Q: What does LDA give for α-pentatantalum trisilicide?
A: The average DOS within approximately ±0.4 eV of the Fermi level is 0.369 states/eV per atom.

Task: estimate the r2SCAN result for a neutral Ba-site vacancy (V<sub>Ba</sub>) in ThCr2Si2-type BaRu<sub>2</sub>As<sub>2</sub> (25-atom supercell).
Answer: average DOS within approximately ±0.4 eV of the Fermi level 0.438 states/eV per atom

Task: estimate the PBE result for substitutional Ag on the Ru site (Ag<sub>Ru</sub>) (8-fold site) in Ru<sub>3</sub>Ga<sub>4</sub> in #12 (biaxial ε<sub>∥</sub> = -0.5% on (100), 16.7% Ag).
Answer: average DOS within approximately ±0.4 eV of the Fermi level 0.647 states/eV per atom

Q: What does PBEsol give for a neutral Te-on-Ag antisite defect (Te<sub>Ag</sub>) in rhombohedral silver antimony telluride (28-atom supercell)?
A: The average DOS within approximately ±0.4 eV of the Fermi level is 0.359 states/eV per atom.